First-principles data

Y2O4 (space group C2/m) | r²SCANh | ε∞ 3.70 | lowest zone-centre optical mode frequency 140 1/cm | frequency of the highest optical mode at the Γ point (LO–TO splitting included) 946 1/cm